{"formula": "O3VY", "sg": "Pnma", "case": "element: V", "xc": "PBEsol+U+V (U and V by linear response)", "highest PBEsol+U+V on-site magnetic moment [μB]": 1.54}
{"formula": "NiO6RhTe", "sg": "P4_2nm", "case": "element: Rh", "xc": "PBEsol+U+V (U and V by linear response)", "highest PBEsol+U+V on-site magnetic moment [μB]": 1.71}
{"formula": "AlMnO5Sb", "sg": "Pbam", "case": "element: Mn", "xc": "PBEsol+U+V (U and V by linear response)", "highest PBEsol+U+V on-site magnetic moment [μB]": 2.76}
{"formula": "FeMg30O32V", "sg": "P4/mmm", "case": "element: Fe", "xc": "PBEsol+U+V (U and V by linear response)", "highest PBEsol+U+V on-site magnetic moment [μB]": 3.42}